According to DFT (PBEsol), SiPd in P63/mmc has an elastic stiffness constant C<sub>33</sub> of 267.1 GPa, an elastic stiffness constant C<sub>44</sub> of 83.77 GPa and a ν<sub>H</sub> of 0.408.
According to DFT (PBE), InBPSb in P3m1 has an elastic stiffness constant C<sub>33</sub> of 188.5 GPa, an elastic stiffness constant C<sub>44</sub> of 32.76 GPa, a ν<sub>H</sub> of 0.233, an empirical Vickers hardness estimate of 6.816 GPa, a polycrystalline longitudinal elastic wave velocity v<sub>l</sub> of 5.000 km/s and a v<sub>t</sub> (polycrystal) of 2.949 km/s.
At the DFT-LDA level, GaAl3O6 in R3 shows an elastic stiffness constant C<sub>33</sub> of 449.6 GPa, an elastic stiffness constant C<sub>44</sub> of 129.6 GPa, a ν<sub>H</sub> of 0.253, a polycrystalline longitudinal elastic wave velocity v<sub>l</sub> of 9.575 km/s, a v<sub>t</sub> (polycrystal) of 5.503 km/s and an elastic-constant Debye temperature T<sub>D</sub> of 887.6 K.
According to r2SCAN meta-GGA, Al<sub>2</sub>NP in P-4m2 (at the lattice parameters of Ga<sub>2</sub>NP) has an elastic stiffness constant C<sub>33</sub> of 145.4 GPa, an elastic stiffness constant C<sub>44</sub> of 86.45 GPa, a ν<sub>H</sub> of 0.235, a polycrystalline longitudinal elastic wave velocity v<sub>l</sub> of 8.793 km/s, a v<sub>t</sub> (polycrystal) of 5.172 km/s and an elastic-constant Debye temperature T<sub>D</sub> of 686.5 K.